DFT results

| Formula | Space group | Case | expt. | Method | Remark | Result |
|---|---|---|---|---|---|---|
| orthorhombic Ta2 W1 | Fmmm | - | - | GGA-PBEsol | - | density of states within about 0.2 eV of the Fermi energy 0.918 states/eV per atom |
| Ga1 Se1 | - | neutral vacancy on the gallium sublattice (V(Ga)) in a sheet, +2% in-plane biaxial strain, 36-atom supercell | - | HSE | doubtful | net spin magnetisation per cell 1 μB |
| trigonal Mg6 S2 Se3 Te1 | P3m1 | neutral vacancy on the selenium sublattice (V(Se)) (site 3 of 3), 48-atom host supercell, chemical potentials taken from the elemental phases | - | r²SCAN | - | formation energy 4.7 eV |
| (010)-oriented orthorhombic Al1 B1 N2 surface | Pmc21 | 5.0 Å slab | - | GGA-PBE | - | electron affinity 3.2 eV |
| orthorhombic Cl6 Cs2 Ge1 Hg1 | Amm2 | neutral interstitial copper (Cu(i)), 30-atom host supercell, chemical potentials taken from the elemental phases | - | r²SCAN | doubtful: it includes the strain energy of another functional's geometry | formation energy 1.9 eV |
| trigonal Mo1 Se3 Te1 W1 | P3m1 | neutral tellurium-on-tungsten antisite (Te(W)), 24-atom host supercell, chemical potentials taken from the elemental phases | - | GGA-PBE | doubtful: it includes the strain energy of another functional's geometry | formation energy 5.2 eV |
| tetragonal Al2 Ge1 Na2 Si1 | P4mm | neutral sodium-on-germanium antisite (Na(Ge)), cell size N_atoms = 24 | - | BLYP | - | density of states within about 0.4 eV of the Fermi energy 0.228 states/eV per atom |
| trigonal Hf1 N3 Ti1 Zr1 | P3m1 | - | - | WC | - | density of states within about 0.4 eV of the Fermi energy 0.338 states/eV per atom |
| orthorhombic Hf2 O8 Sn1 Ti1 | Immm | - | - | SevenNet-0+D3(BJ) (machine-learned potential) | - | transverse wave speed cT in a polycrystalline solid 3.423 km s⁻¹; Debye temperature (elastic) 497.4 K |
| romarchite (SnO) | - | free-standing 2D crystal, 3 ML | SnO (P4/nmm): ionisation energy 4.65 eV (film, p-type, measured in air, photoelectron spectroscopy in air) | revPBE+D3 | - | VBM depth below vacuum 4.0 eV |
| monoclinic Ge3 Sn1 Te4 | Cm | neutral vacancy on the tin sublattice (V(Sn)), 32-atom host supercell, chemical potentials taken from the elemental phases | - | PET-OMAD-S (machine-learned potential) | - | formation energy 0.7 eV |
| (11-20)-oriented rhombohedral Cd5 S4 Se1 surface | R3m | 8.5 Å slab | - | HSE06@PBE | - | computed smallest direct gap 2.389 eV |
| monoclinic Hf1 O4 W1 | P21 | - | - | GGA-PBEsol | - | lattice constant a 5.028 angstrom; b-axis lattice constant 4.998 angstrom; c 5.260 angstrom; ρ_calc 10.97 g/cc; mean nearest-neighbor separation 2.047 angstrom; β angle of the conventional unit cell 102.4 degrees |
| B1 BaO | - | chlorine-for-oxygen substitution (Cl(O)), 1 of 16 replaced | - | optB88-vdW | doubtful: the moment doesn't fit the electron count, so bands are partly filled on this k-mesh | net spin magnetisation per cell 0.767 μB; largest single-site spin moment (m_max) 0.010 μB |
| hexagonal O2 S1 Sc2 | P63/mmc | neutral vacancy on the scandium sublattice (V(Sc)), cell size N_atoms = 30 | - | rSCAN | - | largest single-site spin moment (m_max) 0.136 μB |
| KTlCl2 | P-3m1 | (10-10) surface, 11.2 Å film | - | DFT-LDA | doubtful: it includes the strain energy of another functional's geometry | E_surf 0.2 J m⁻² |
| Li3N-type Na3N | - | - | - | SevenNet-l3i5 (machine-learned potential) | - | ΔEf 0.2 eV per atom |
| trigonal Ge2 Si3 Sn1 | P3m1 | arsenic-for-germanium substitution (As(Ge)) (next to 4 Si), biaxially strained by +1% in the ordered crystal's own (0001) plane, 1 out of 8 | - | HSE | doubtful | net spin magnetisation per cell 0.000 μB; largest single-site spin moment (m_max) 0.005 μB |
| Cu2InScO4 | P-3m1 | (11-20) surface, 8.1 Å film | - | DFT-LDA | doubtful: it includes the strain energy of another functional's geometry | E_surf 1.2 J m⁻² |
| ScTaGa2As2 | F222 | - | - | GGA-PBEsol | - | density of states within about 0.4 eV of the Fermi energy 0.427 states/eV per atom |
| hexagonal Co1 Mn1 | P-6m2 | - | - | r²SCAN | - | ΔEf 0.4 eV per atom |
| orthorhombic Cu1 Ga1 O2 | Pna21 | neutral vacancy on the gallium sublattice (V(Ga)), 32-atom host supercell, chemical potentials taken from the elemental phases | - | MACE-MPA-0 (machine-learned potential) | - | formation energy 2.9 eV |
| Zr2CS MAX phase | - | hafnium-for-zirconium substitution (Hf(Zr)), 6.25% Hf doping | - | r²SCAN | - | density of states within about 0.4 eV of the Fermi energy 0.228 states/eV per atom |
| rhombohedral Cr1 Ga1 O3 | R3c | germanium-for-gallium substitution (Ge(Ga)), 25% Ge doping | - | DFT-LDA | - | net spin magnetisation per cell 12.95 μB; largest single-site spin moment (m_max) 3.332 μB |